Calculated properties

| Crystal | System | Method | Remark | Reacting Mo–N bond distance at the saddle point [Å] | Reacting Mo–C bond distance at the saddle point [Å] |
|---|---|---|---|---|---|
| bare (100) face of TiN | reaction [C5H4N]* + Mo(cht)(CO)3 → [C5H4N]Mo(cht)(CO)2* + CO (Mo(cht)(CO)3 = tricarbonyl(cycloheptatriene)molybdenum) at a full inhibitor layer of pyridine (bound by pyridine → C5H4N* + ½ H2; 4.5 per nm²), less one molecule per cell,, lateral cell area: 1.78 nm² | r2SCAN+rVV10 | a spectator ligand has slipped on or left its metal | 2.49 | 3.36 |